Simulation summary

Task: estimate the DFT-LDA result for a neutral missing Si atom (site 5 of 7) in C4 Ge3 Si7 in P1, triclinic (28-atom cell).
Answer: density of states within about 0.4 eV of the Fermi energy 0.154 states/eV per atom

Q: What does HSE06 hybrid DFT give for Cd1 Na2 S1 Te1 in P3m1, trigonal?
A: The lattice parameter a is 4.600 Å, the unit-cell parameter c is 7.249 Å, the density is 3.975 g/cc, the average nearest-neighbour interatomic distance is 2.740 Å and the shortest interatomic distance is 2.540 Å.

Q: What does r2SCAN meta-GGA give for the (001) face of Al1 Nb1 O4 in P2/c, monoclinic (9.7 Å film)?
A: The E_vac − E_CBM is 3.92 eV.

Task: estimate the DFT (PBEsol) result for the (001) face of monteponite (CdO) (7.1 Å film).
Answer: surface energy 0.68 J m-2
In experiments on CdO (Fm-3m), the mean surface energy is 0.5 J/m² (rough surface enthalpy from heat of dissolution of powder, heat of solution calorimetry).

Task: estimate the r2SCAN meta-GGA result for the (010) face of La1 Te4 Tl5 in C2/m, monoclinic (6.9 Å film).
Answer: E_vac − E_CBM 3.46 eV

Q: What does DFT (PBEsol) give for the (010) face of Hf1 Ni1 Si2 Ta1 in C2/m, monoclinic (7.6 Å film)?
A: The surface energy is 2.63 J m-2.

Task: estimate the HISS result for the (100) face of Hf2 N2 Se1 in Immm, orthorhombic (12.4 Å film).
Answer: calculated lowest direct bandgap 1.559 eV

Task: estimate the DFT (PBEsol) result for Au2 Cu1 In1 in I4/mmm, tetragonal.
Answer: average volume per atom 16.6 Å3/atom